DFT results

crystal	symmetry	system	functional	remark	result
strontium-doped ZrO2, antipolar orthorhombic phase (Pbca), 3.12% of cation sites doped, 1.56% of oxygen sites vacant as compensation	-	on a (111) polar-phase template at +2% epitaxial strain, in its own energetically favored orientation, one Zr31SrO63 quasirandom configuration	r2SCAN	not checked against measurements	pseudocubic lattice parameter, shortest axis 5.114 Å; second-longest pseudocubic lattice parameter 5.160 Å; longest pseudocubic lattice parameter 5.331 Å
splitting of SiFN(CH3)2* into N(CH3)2* and SiF* on the C54-TiSi2(111) surface with silicon as the outermost layer	-	-	RPBE//rev-vdW-DF2	-	activation energy from the adsorbed reactant 0.53 eV
gaseous IrH(chd)	-	name: (1,3-cyclohexadiene)hydridoiridium	PBE0-D3(BJ)//ωB97X-D3(BJ)	not checked against measurements	vertical ionisation energy (VIE) 7.60 eV; adiabatic ionization energy 7.49 eV; EA (vertical) 0.33 eV; adiabatic electron affinity (EA_a) 0.56 eV; vertical electron detachment energy of the anion 0.65 eV
reaction Co(iPr-amd)* → Co* + iPr-amd* on Co(0001)	-	iPr-amd: N,N'-diisopropylacetamidinate	rev-vdW-DF2	-	breaking Co-N bond distance at the TS 2.61 Å; absolute value of the transition-state imaginary frequency, frozen slab 32 cm⁻¹; q_ads(TS), net Bader charge -0.37 e; ΔZPE‡ (forward) -0.03 eV
Si2N2O	Cmc21	H–P complex (H_{i}–P_{Si}), charge -1, spin 1/2, about C1 symmetry, nucleus: Si with 1 O at 1.62 Å and 3 N at 1.72 to 1.73 Å, 2.74 Å from the atom with the most spin	DD-PBE0 on HSE06 geometries	this charge is never the stable one; the isotropic part lacks core polarization	Fermi-contact hyperfine coupling a for silicon-29 -8.96 MHz; anisotropic ²⁹Si hyperfine constant b (A∥ = a + 2b) -0.88 MHz
aqueous Ga(OH)2(H2O)-PH2 + OH⁻ reaction (Ga–P cleavage, GaP cluster model)	-	1 further explicit water, etchant at 1 mol/L, hydrolysis	r2SCAN-D4/SMD//B3LYP-D4	this method missed its lab check; in ωB97M-V/SMD it lies below a neighboring minimum, so is no barrier from that side; includes the metal's uptake of water; the metal may hold too few waters; with so few waters the separated reactants lie too high, so the etchant seems too reactive	relative Gibbs energy of TS2 (hydrogen transfer, 25 °C, separated reactants as zero) -16.2 kJ/mol
amorphous Ga-Zn-O with Ga:Zn = 1:2	-	O atom (bonded to 2 Ga and 2 Zn at 1.89 to 2.25 Å), pristine structure from quench run 2	HSE06 on r2SCAN geometries	such values missed their lab check; a learned potential made the glass; the sign means little, as η is near 1	C_Q(¹⁷O) -3.46 MHz
H3O⁺-mediated Nb–O bond hydrolysis in NbO(OH)2–ONbO(OH)2 (Nb2O5 cluster model) in aqueous solution	-	3 additional explicit water molecules, 1 M etchant, hydrolysis	ωB97M-V/C-PCM//B3LYP-D4	this method missed its lab check; rough, as its top isn't a saddle; the metal has fewer neighbors than in many solids, so may react far more easily than its film; the metal may hold too few waters; ωB97M-V's barriers on metals are below measured ones; forms with a further bridge, which can be much lower, were left out	Gibbs free energy barrier at 25 °C (largest rise from the reactants or any preceding minimum) 73.6 kJ/mol; log10 of the reaction rate per bond in 1/s from the Eyring equation at 25 °C with 1 M etchant -0.1
bare Cu(111)	-	reaction [C4H9S]* + AlMe2(OiPr) → Me* + [C4H9S]AlMe(OiPr) (AlMe2(OiPr) = isopropoxodimethylaluminium) at a full inhibitor layer of butanethiol (bound by BuSH → C4H9S* + ½ H2; 6.1 per nm²), 1.48 nm² cell	r2SCAN+rVV10	not checked against measurements; from a constrained structure, not a true saddle	apparent barrier (transition state vs. separated reactants) 3.21 eV; barrier height measured from the adsorbed state 3.59 eV
perovskite SrHfO3 with 1 Y for Hf and 1 interstitial H in 8 formula units	-	lowest arrangement found, stress-free, space group P1, pseudocubic axes a ≤ b ≤ c	PBEsol	the same calculation in PBEsol on the r2SCAN+rVV10 structure missed its lab check	high-frequency dielectric constant along a 4.37; high-frequency dielectric constant along b 4.29; ε_∞ (E ∥ c) 4.38
CH3NH_ads → CH2NH_ads + H_ads step on the Ru/Si-terminated surface of CsCl-type RuSi(110)	-	-	r2SCAN+rVV10//rev-vdW-DF2	not checked against measurements	reaction energy for separately adsorbed reactants and products 0.38 eV
beta-Si3N4	P63/m	Ge replacing N, charge +3, on the N site with 3 Si at 1.73 to 1.74 Å, atom: N with 4 Si at 1.85 to 1.87 Å, 4.5 Å from the defect	r2SCAN	the vacancy's electrons may be shared out unevenly	ground-state Bader charge of N -2.36 e; change in N Bader charge relative to the perfect crystal -0.03 e